DFT results

We ran r²SCAN on LaZrPd2Sb2 (space group P-3m1) and found that its computed energy band gap is 0.00 eV.